Calculated properties

Calculations on Rh2O3(II)-type gallium oxide (uniaxially strained by +2% along [001]) with DFT-PBEsol yield a min. optical phonon freq. at Γ (imag. as negative) of 130.5 cm^-1.
Calculations on chalcopyrite copper gallium telluride (+1.5% strain along the [001] axis, no transverse cell relaxation) with MACE-MPA-0 (machine-learned potential) yield a min. optical phonon freq. at Γ (imag. as negative) of 61.57 cm^-1.
With DFT-r2SCAN, we obtain for PdSn2 in Fm-3m, no. 225 (uniaxially strained by -3% along [001]) a min. optical phonon freq. at Γ (imag. as negative) of 121.5 cm^-1.
With SevenNet-l3i5 (machine-learned potential), we obtain for Nb2W2CN3 in Pm, no. 6 a min. optical phonon freq. at Γ (imag. as negative) of 104.0 cm^-1.